First-principles data

Calculations on CaIrPb2 [Cmcm] (ε_biax = +2% in the (001) plane) with SG4 yield a N(E) within ~0.2 eV of EF of 0.519 states/eV per atom.

With mBEEF, we obtain for Mn2FeGa [F-43m] a N(E) within ~0.2 eV of EF of 0.669 states/eV per atom, a mean Fermi velocity ⟨vF⟩ of 2.335 10⁵ m/s, a spin polarisation in the vicinity of the Fermi level of 29.44 % and a largest on-site spin moment of 3.400 μ_B.

Calculations on Au3In4Sn [P4mm] with WC (remark: doubtful) yield a N(E) within ~0.2 eV of EF of 0.385 states/eV per atom.

Calculations on Cr3C2 [Cmcm] with HLE17 yield a N(E) within ~0.2 eV of EF of 0.863 states/eV per atom.

With GGA-PBEsol, we obtain for Sn4N5 [C2/m] a N(E) within ~0.2 eV of EF of 0.191 states/eV per atom.

Calculations on Bi3S4 [R-3m] ((0001) biaxial strain, ε∥ = +1.6%, ε⊥ = 0) with DFT-LDA yield a N(E) within ~0.2 eV of EF of 0.359 states/eV per atom, an elastic strain energy of 5.252 meV per atom and an average in-plane stress (tensile positive) of 2.195 GPa.

Calculations on Pu2Pt2Sn [P4/mbm] with HSE06 hybrid DFT yield a N(E) within ~0.2 eV of EF of 0.451 states/eV per atom, a spin polarisation in the vicinity of the Fermi level of 28.36 % and a largest on-site spin moment of 4.785 μ_B.

Calculations on Cr2PdTe6 [P-31m] with DFT-LDA yield a N(E) within ~0.2 eV of EF of 0.443 states/eV per atom, a spin polarisation in the vicinity of the Fermi level of 38.13 % and a largest on-site spin moment of 2.618 μ_B.

With r2SCAN meta-GGA, we obtain for Sr2Si3 [Cmcm] (ε_biax = -1.2% in the (001) plane) (remark: doubtful) a N(E) within ~0.2 eV of EF of 0.480 states/eV per atom.

Calculations on Pb2TeSe6 [C2/m] with SOGGA yield a N(E) within ~0.2 eV of EF of 0.239 states/eV per atom.

With GGA-PBEsol, we obtain for yuanjiangite (AuSn) (uniaxial strain ε = +1.5% along [0001]) a N(E) within ~0.2 eV of EF of 0.332 states/eV per atom, a mean Fermi velocity ⟨vF⟩ of 11.53 10⁵ m/s and an applied uniaxial stress (σ > 0 for tension) of 1.881 GPa.

Calculations on W4Ru2CoCu [Amm2] with TM yield a N(E) within ~0.2 eV of EF of 0.682 states/eV per atom.

Calculations on Mo2VSi2 [P4/mbm] (ε_biax = -1.2% in the (001) plane) with GGA-PBEsol yield a N(E) within ~0.2 eV of EF of 0.840 states/eV per atom, an elastic strain energy of 3.983 meV per atom and an average in-plane stress (tensile positive) of -3.638 GPa.

Calculations on ZrTa3Si3Ge [Pm] with revTPSS yield a N(E) within ~0.2 eV of EF of 0.531 states/eV per atom.

Calculations on Rh4NiCu [P3m1] with r2SCAN meta-GGA yield a N(E) within ~0.2 eV of EF of 1.185 states/eV per atom, a spin polarisation in the vicinity of the Fermi level of -12.58 % and a largest on-site spin moment of 1.002 μ_B.

Calculations on RhPtAgAl [F-43m] with DFT-LDA yield a N(E) within ~0.2 eV of EF of 0.617 states/eV per atom and a mean Fermi velocity ⟨vF⟩ of 4.242 10⁵ m/s.